Calculated properties

Crystal & Symmetry & Case & measured & Method & Remark & Result \\
\hline
Hf₂Ge & I4/mcm & biaxially strained by -2% in the (001) plane & unstrained Hf2Ge (CuAl2 type, I4/mcm): a = 6.58, c = 5.37 Å & DFT-PBE & - & a-axis lattice constant 6.499 Å; c-axis length 5.378 Å \\
rocksalt LiCl & - & - & a = 5.13 Å (rock-salt (B1), 298 K) & DFT-r2SCAN & doubtful & a-axis lattice constant 5.074 Å; mean nearest-neighbour distance 2.537 Å; mean bond length at the Li site for 6-fold coordination 2.537 Å \\